{"formula": "SrTiGeO5", "sg": "P21/c", "xc": "DFT (r2SCAN)", "magnetic moment [Bohr magnetons per atom]": 0.00}
{"formula": "Ti2Ta5In", "sg": "P4/mmm", "xc": "DFT-PBEsol", "magnetic moment [Bohr magnetons per atom]": 0.00}